formula & system & functional & mean Hf–O bond length to the ligand's carbonyl group [Å] & average Hf–O(hydroxide) bond length [Å] & mean Hf–O(water) bond distance [Å] & number of H-bonds donated to outer-shell waters & H-bond count with outer waters (solute as acceptor) \\
\hline
aqueous-phase [Hf(C5H7O2)2(OH)2(H2O)] & pentagonal bipyramidal, singlet, ligand bound by 4 carbonyl O; ligand, in any protonation state: acetylacetonate & B3LYP-D4/C-PCM with 12 explicit outer waters & 2.197 & 2.063 & 2.266 & 3 & 6 \\